Calculated properties

PBE run on Al4ScYN6 [Cm], O on the N site (O_N) (site 2 of 4), 1 out of 18 (remark: doubtful) finished: net spin moment of the cell = 0.333 μB, largest spin moment on one atom = 0.100 μB